First-principles data

With transition-state theory on r2SCAN+rVV10, we obtain for a single Cu self-adatom on Cu(100) under 1.5% biaxial compression (remark: not checked against measurements) a hopping rate per path in the easiest direction at 25 °C of 610 s⁻¹, a hopping rate per path in the easiest direction at 100 °C of 56000 s⁻¹, a hopping rate per path in the easiest direction at 250 °C of 9.7e+06 s⁻¹ and a hopping rate per path in the easiest direction at 400 °C of 1.7e+08 s⁻¹.
Calculations on the Mo monomer on Ru(0001) with a quarter of the first-layer atoms replaced by Zr with transition-state theory on r2SCAN+rVV10 (remark: not checked against measurements; the added element's arrangement is assumed) yield a hopping rate per path in the easiest direction at 25 °C of 5.3e-24 s⁻¹, a hopping rate per path in the easiest direction at 100 °C of 8.9e-17 s⁻¹, a hopping rate per path in the easiest direction at 250 °C of 1.5e-08 s⁻¹ and a hopping rate per path in the easiest direction at 400 °C of 0.00057 s⁻¹.